Q: What does r2SCAN+SOC give for zirconium at the niobium position (ZrNb) in NbTaW2 [F-43m] (1/8 substitution)?
A: The average DOS within approximately ±0.4 eV of the Fermi level is 0.736 states/eV per atom.

Task: estimate the optB88-vdW result for a neutral platinum vacancy defect (VPt) in F9PdPt2 [P321] (periodic cell with 36 atoms) (remark: doubtful: a missing or small moment may come from starting with too little spin, or none).
Answer: average DOS within approximately ±0.4 eV of the Fermi level 0.440 states/eV per atom

Q: What does hybrid DFT (HSE06) give for a neutral As-on-Zr antisite (15-fold site) in HfZr2Pd4As4 [P1] (33-atom cell)?
A: The average DOS within approximately ±0.4 eV of the Fermi level is 0.164 states/eV per atom.

Task: estimate the SOGGA result for C2HfN3Ti4 [R3m].
Answer: average DOS within approximately ±0.4 eV of the Fermi level 0.334 states/eV per atom

Q: What does DFT (LDA) give for GaGe2Na5 [P2_1/m]?
A: The average DOS within approximately ±0.4 eV of the Fermi level is 0.184 states/eV per atom.

Q: What does MGGAC give for Ga4Ni3RhY2 [C222]?
A: The average DOS within approximately ±0.4 eV of the Fermi level is 0.579 states/eV per atom.

Task: estimate the DFT (PBEsol) result for a neutral silver vacancy defect (VAg) in AgAl3Ba2Zn4 [P-4m2] (periodic cell with 40 atoms).
Answer: average DOS within approximately ±0.4 eV of the Fermi level 0.538 states/eV per atom

Task: estimate the DFT (PBEsol) result for Ag3Sr2Zn [Fmmm].
Answer: average DOS within approximately ±0.4 eV of the Fermi level 0.509 states/eV per atom

Q: What does OFR2 give for Al4Cu2Fe [I4/mmm]?
A: The average DOS within approximately ±0.4 eV of the Fermi level is 0.491 states/eV per atom.

Q: What does hybrid DFT (HSE06) give for Ba4PdSeI2 [P2/m]?
A: The average DOS within approximately ±0.4 eV of the Fermi level is 0.591 states/eV per atom.

Q: What does rMS-RPBEl give for lead at the copper position (PbCu) in Cu3Au-type Cu3Pt (1/24 substitution)?
A: The average DOS within approximately ±0.4 eV of the Fermi level is 0.364 states/eV per atom.

Q: What does DFT (r2SCAN) give for a neutral yttrium vacancy defect (VY) in N3Sc2Y [P-3m1] (periodic cell with 24 atoms)?
A: The average DOS within approximately ±0.4 eV of the Fermi level is 0.362 states/eV per atom.

Q: What does DFT (PBEsol) give for Ta substituting for Hf (next to 6 C) in HfZrCN [P3m1] (1 in 8)?
A: The average DOS within approximately ±0.4 eV of the Fermi level is 0.264 states/eV per atom.

Q: What does hybrid DFT (HSE06) give for MgHf2Ga9 [P4/mmm]?
A: The average DOS within approximately ±0.4 eV of the Fermi level is 0.356 states/eV per atom.

Task: estimate the DFT (PBEsol) result for CoPSc [P31m].
Answer: average DOS within approximately ±0.4 eV of the Fermi level 0.632 states/eV per atom, DOS spin polarization near EF 2.51 % and highest spin magnetic moment among all atomic sites 0.297 μ_B

Task: estimate the DFT (PBEsol) result for neutral iridium on the manganese site (IrMn) in Hf3Ir2Mn [P4/mmm] (periodic cell with 24 atoms).
Answer: average DOS within approximately ±0.4 eV of the Fermi level 0.640 states/eV per atom

Task: estimate the PBEsol+D3(BJ) result for La substituting for Y in CaYSn2 [P4/mmm] (10% La).
Answer: average DOS within approximately ±0.4 eV of the Fermi level 0.580 states/eV per atom

Q: What does r2SCAN+rVV10 give for neutral copper on the titanium site (CuTi) (14-fold site) in AlCu2InNi2Ti2 [P-4m2] (periodic cell with 32 atoms)?
A: The average DOS within approximately ±0.4 eV of the Fermi level is 0.483 states/eV per atom.

Q: What does optB88-vdW give for V7Ru [Im-3m]?
A: The average DOS within approximately ±0.4 eV of the Fermi level is 1.333 states/eV per atom.

Q: What does SOGGA give for lutetium at the lanthanum position (LuLa) in AuBi2La [P4/nmm] (1/8 substitution)?
A: The average DOS within approximately ±0.4 eV of the Fermi level is 0.430 states/eV per atom.

Task: estimate the DFT (PBEsol) result for aluminum at the iron position (AlFe) in Co3Fe2Pt3 [Pmmm] (1/8 substitution).
Answer: average DOS within approximately ±0.4 eV of the Fermi level 0.993 states/eV per atom, DOS spin polarization near EF -34.78 %, total spin moment ms of the cell 42.74 μ_B and highest spin magnetic moment among all atomic sites 2.870 μ_B

Q: What does rMS-RPBEl give for zirconium at the hafnium position (ZrHf) (site 1 of 2) in Hf2N3Ti [P2_1/m] (25% Zr doping)?
A: The average DOS within approximately ±0.4 eV of the Fermi level is 0.351 states/eV per atom.

Task: estimate the r2SCAN+D3(BJ) result for a neutral Hf vacancy in HfZrVS6 [R3] (36-atom cell) (remark: doubtful: the average over energy may be far from the value at the Fermi level itself, and can even change the other way).
Answer: average DOS within approximately ±0.4 eV of the Fermi level 0.154 states/eV per atom

Task: estimate the mTASK result for neutral titanium on the zinc site (TiZn) in Ni9Ti2Zn [P4/mmm] (periodic cell with 48 atoms).
Answer: average DOS within approximately ±0.4 eV of the Fermi level 0.507 states/eV per atom, DOS spin polarization near EF -39.06 %, total spin moment ms of the cell 3.38 μ_B and highest spin magnetic moment among all atomic sites 0.491 μ_B

Task: estimate the OFR2 result for Au8Li3 [C2/m].
Answer: average DOS within approximately ±0.4 eV of the Fermi level 0.257 states/eV per atom

Q: What does DFT (r2SCAN) give for ScAg8 [I4/mmm]?
A: The average DOS within approximately ±0.4 eV of the Fermi level is 0.471 states/eV per atom.

Q: What does r2SCAN-L give for neutral niobium on the germanium site (NbGe) in CGeNbZr [P-3m1] (periodic cell with 32 atoms)?
A: The average DOS within approximately ±0.4 eV of the Fermi level is 0.455 states/eV per atom.

Q: What does MS0 give for hafnium at the niobium position (HfNb) in Mo4Nb [I4/m] (1/5 substitution)?
A: The average DOS within approximately ±0.4 eV of the Fermi level is 0.519 states/eV per atom.

Task: estimate the rVV10 result for Mn2S6Ti [P-3m1] (remark: doubtful: the moment doesn't fit the electron count, so bands are partly filled on this k-mesh).
Answer: average DOS within approximately ±0.4 eV of the Fermi level 0.353 states/eV per atom, DOS spin polarization near EF -29.50 % and highest spin magnetic moment among all atomic sites 2.847 μ_B

Task: estimate the DFT (LDA) result for MnNi3S4 [P-43m].
Answer: average DOS within approximately ±0.4 eV of the Fermi level 0.581 states/eV per atom

Q: What does hybrid DFT (HSE06) give for Al6Cu3Mn [P3m1]?
A: The average DOS within approximately ±0.4 eV of the Fermi level is 0.248 states/eV per atom, the DOS spin polarization near EF is -16.34 % and the highest spin magnetic moment among all atomic sites is 3.417 μ_B.

Task: estimate the rev-vdW-DF2 result for I substituting for Te (site 2 of 5) in La4SbTe7 [P-4m2] (1 in 14).
Answer: average DOS within approximately ±0.4 eV of the Fermi level 0.214 states/eV per atom